DFT results

We ran PBEsol on Al2O3: α-Al2O3 with 1 C, 1 N and 1 H added, and 1 Al removed, in charge state −1, structure ff96a0 and found that its energy relative to the starting structure is -7.32 eV.

When Si: the Si(001) surface with 1 B and 3 Ge added, and 1 Si removed, structure 051fba is calculated with PBEsol, the energy relative to the starting structure is -2.19 eV.

When HfO2: the (−111) surface of monoclinic HfO2 with 4 H added and 1 O removed, structure 65ca68 is calculated with PBEsol, the energy relative to the starting structure is -1.86 eV.

We ran PBEsol on BN: monolayer hexagonal BN with 3 C and 1 O added, and 3 B removed, structure c0d05a and found that its energy relative to the starting structure is -3.31 eV.

When SiC: 4H-SiC with 3 O added and 1 C removed, in charge state +2, structure 5f820d is calculated with PBEsol, the energy relative to the starting structure is -0.78 eV.

We ran DFT-r2SCAN on the Cu(111) slab with 2 extra C, 2 extra O and 1 missing Cu (model 802879) and found that its energy relative to the starting structure is -2.06 eV.

We ran PBEsol on SiO2: α-quartz with 1 O and 1 H added, in charge state +1, structure 42fbfe and found that its energy relative to the starting structure is -0.13 eV.

We ran PBEsol on AlN: AlN with 1 O and 2 Si added, and 2 Al removed, in charge state −2, structure 2a1ff3 and found that its energy relative to the starting structure is -0.42 eV.